Computed values

PbSi9 (#82)
functional: GLLB-SC
average electron effective mass: 0.27 m_0